Computed values

Calculations on La6SbBiAs4 in C2, no. 5 with PBEsol yield a density ρ of 6.665 g/cm³, an average nearest-neighbour interatomic distance of 3.064 Å, an a of 7.664 Å, a b-axis length of 13.24 Å, a lattice constant c of 7.622 Å and an angle β between the conventional lattice vectors a and c of 109.4 deg. With r2SCAN, we obtain for WSiO4 in I4_1md, no. 109 a density ρ of 8.078 g/cm³, an average nearest-neighbour interatomic distance of 1.789 Å, an a of 6.120 Å, a lattice constant c of 6.057 Å, a mean separation ⟨d⟩ between silicon and its 6 closest neighbors of 1.805 Å and a mean separation ⟨d⟩ between tungsten and its 6 closest neighbors of 2.025 Å. Calculations on IrRuRh4Ni2Al8 in Imm2 with r2SCAN yield a density ρ of 8.334 g/cm³, an average nearest-neighbour interatomic distance of 2.541 Å, an a of 5.919 Å, a b-axis length of 8.360 Å, a lattice constant c of 8.362 Å and a mean separation ⟨d⟩ between ruthenium and its 8 closest neighbors of 2.545 Å. Calculations on SrCa3FePtO8 in Amm2, no. 38 with r2SCAN yield a density ρ of 5.469 g/cm³, an average nearest-neighbour interatomic distance of 2.037 Å, an a of 5.474 Å, a b-axis length of 5.420 Å, a lattice constant c of 12.01 Å and a mean separation ⟨d⟩ between strontium and its 9 closest neighbors of 2.649 Å. Calculations on La2TiZnBiAsO2 in I2_12_12_1, no. 24 with r2SCAN yield a density ρ of 7.029 g/cm³, an average nearest-neighbour interatomic distance of 2.505 Å, an a of 5.885 Å, a b-axis length of 5.932 Å, a lattice constant c of 19.13 Å and a mean separation ⟨d⟩ between arsenic and its 4 closest neighbors of 2.580 Å. With PBEsol, we obtain for Pd5Pt3Te12 in Pm, no. 6 a density ρ of 9.489 g/cm³, an average nearest-neighbour interatomic distance of 2.654 Å, an a of 6.959 Å, a b-axis length of 4.021 Å, a lattice constant c of 16.72 Å and an angle β between the conventional lattice vectors a and c of 97.98 deg. Calculations on Sr3PtAl2InSn2 in Amm2, no. 38 with r2SCAN yield a density ρ of 6.113 g/cm³, an average nearest-neighbour interatomic distance of 2.968 Å, an a of 4.646 Å, a b-axis length of 13.06 Å, a lattice constant c of 7.735 Å and a mean separation ⟨d⟩ between indium and its 6 closest neighbors of 3.014 Å. Calculations on LaSc3H4I8 in Imm2, no. 44 with HSE06+D3 yield a density ρ of 5.220 g/cm³, an average nearest-neighbour interatomic distance of 2.593 Å, an a of 3.892 Å, a b-axis length of 31.26 Å, a lattice constant c of 6.761 Å and a mean separation ⟨d⟩ between lanthanum and its 3 closest neighbors of 2.375 Å. Calculations on CoCuAgAl2 in Cmcm with PBEsol yield a density ρ of 6.765 g/cm³, an average nearest-neighbour interatomic distance of 2.636 Å, an a of 3.837 Å, a b-axis length of 18.95 Å, a lattice constant c of 3.839 Å and a mean separation ⟨d⟩ between copper and its 12 closest neighbors of 2.677 Å. With r2SCAN, we obtain for ZrNb2Pt in Ama2, no. 40 a density ρ of 10.81 g/cm³, an average nearest-neighbour interatomic distance of 2.691 Å, an a of 5.244 Å, a b-axis length of 7.453 Å, a lattice constant c of 7.424 Å and a mean separation ⟨d⟩ between niobium and its 14 closest neighbors of 3.051 Å. Calculations on Ga7N3Sb4 in R3 with HSE06 yield a density ρ of 6.190 g/cm³, an average nearest-neighbour interatomic distance of 2.218 Å, an a of 10.03 Å, a lattice constant c of 9.396 Å and a mean separation ⟨d⟩ between antimony and its 4 closest neighbors of 2.620 Å. With r2SCAN, we obtain for Ba4Sr8Mg3In in I4mm, no. 107 a density ρ of 3.062 g/cm³, an average nearest-neighbour interatomic distance of 3.758 Å, an a of 8.534 Å, a lattice constant c of 21.42 Å, a mean separation ⟨d⟩ between magnesium and its 8 closest neighbors of 3.678 Å and a mean separation ⟨d⟩ between indium and its 8 closest neighbors of 3.594 Å. With r2SCAN, we obtain for ordered PdPtNi2Si1.5Ge0.5 in Pm, no. 6 a density ρ of 10.71 g/cm³, an average nearest-neighbour interatomic distance of 2.332 Å, an a of 6.085 Å, a b-axis length of 3.571 Å, a lattice constant c of 7.100 Å and an angle β between the conventional lattice vectors a and c of 90.08 deg. With PBEsol, we obtain for Ba2SnTeS6 in Pmn2_1, no. 31 a density ρ of 4.651 g/cm³, an average nearest-neighbour interatomic distance of 2.650 Å, an a of 6.887 Å, a b-axis length of 6.514 Å, a lattice constant c of 11.36 Å and a mean separation ⟨d⟩ between tellurium and its 3 closest neighbors of 2.543 Å. Calculations on ordered Nb2Te0.5S2.5 in Cm, no. 8 with PBEsol yield a density ρ of 6.004 g/cm³, an average nearest-neighbour interatomic distance of 2.489 Å, an a of 13.46 Å, a b-axis length of 3.427 Å, a lattice constant c of 9.690 Å and an angle β between the conventional lattice vectors a and c of 125.3 deg. Calculations on NbWC2 in Imm2, no. 44 with r2SCAN yield a density ρ of 11.38 g/cm³, an average nearest-neighbour interatomic distance of 2.197 Å, a mean separation ⟨d⟩ between tungsten and its 6 closest neighbors of 2.224 Å and a mean separation ⟨d⟩ between niobium and its 6 closest neighbors of 2.248 Å. With PBEsol, we obtain for Cr2Co2NiPt3 in Fmmm, no. 69 (remark: doubtful) a density ρ of 14.21 g/cm³, an average nearest-neighbour interatomic distance of 2.608 Å, an a of 7.324 Å, a b-axis length of 7.432 Å, a lattice constant c of 7.438 Å and a mean separation ⟨d⟩ between platinum and its 12 closest neighbors of 2.616 Å. With r2SCAN, we obtain for Y3Ga2SnGe in Cm, no. 8 a density ρ of 6.052 g/cm³, an average nearest-neighbour interatomic distance of 2.743 Å, an a of 10.97 Å, a b-axis length of 4.268 Å, a lattice constant c of 7.634 Å and an angle β between the conventional lattice vectors a and c of 113.4 deg. With r2SCAN, we obtain for Al5PNAsSb2 in Cm, no. 8 a density ρ of 3.859 g/cm³, an average nearest-neighbour interatomic distance of 2.273 Å, an a of 20.76 Å, a b-axis length of 3.925 Å, a lattice constant c of 5.452 Å and an angle β between the conventional lattice vectors a and c of 105.1 deg. With r2SCAN+D3(BJ), we obtain for HfTaTeSSe2 in C2/m, no. 12 a density ρ of 7.636 g/cm³, an average nearest-neighbour interatomic distance of 2.597 Å, an a of 12.57 Å, a b-axis length of 7.218 Å, a lattice constant c of 8.910 Å and an angle β between the conventional lattice vectors a and c of 133.2 deg. Calculations on Bi2SbTe4 in Imma with r2SCAN yield a density ρ of 7.031 g/cm³, an average nearest-neighbour interatomic distance of 3.127 Å, a mean separation ⟨d⟩ between bismuth and its 6 closest neighbors of 3.152 Å and a mean separation ⟨d⟩ between antimony and its 6 closest neighbors of 3.142 Å. Calculations on W6S8TeSe3 in Cm, no. 8 with rev-vdW-DF2 yield a density ρ of 8.042 g/cm³, an average nearest-neighbour interatomic distance of 2.471 Å, an a of 39.86 Å, a b-axis length of 3.229 Å, a lattice constant c of 5.585 Å and an angle β between the conventional lattice vectors a and c of 98.03 deg. Calculations on ordered K0.5Rb0.5Co2Se2 in Cmmm, no. 65 with PBEsol yield a density ρ of 5.803 g/cm³, an average nearest-neighbour interatomic distance of 2.522 Å, an a of 5.385 Å, a b-axis length of 13.34 Å, a lattice constant c of 5.386 Å and a mean separation ⟨d⟩ between rubidium and its 20 closest neighbors of 3.647 Å. With HSE06, we obtain for Cs4K3RbHg4Te4 in P222 a density ρ of 5.002 g/cm³, an average nearest-neighbour interatomic distance of 3.712 Å, an a of 8.769 Å, a b-axis length of 8.781 Å, a lattice constant c of 8.826 Å and a mean separation ⟨d⟩ between rubidium and its 8 closest neighbors of 3.690 Å.